When TaNb3N4 [P-6] is calculated with r²SCAN, the net magnetic moment is 0.0 μB per atom. We ran r²SCAN on Ga2Pt4Rh [Ibam, #72] and found that its net magnetic moment is 0.0 μB per atom. We ran GGA-PBEsol on Mg11Zn4ScS16 [I4/mmm] and found that its net magnetic moment is 0.0 μB per atom. When inverse spinel magnesium orthotitanate [Imma, #74] is calculated with GGA-PBEsol, the net magnetic moment is 0.0 μB per atom.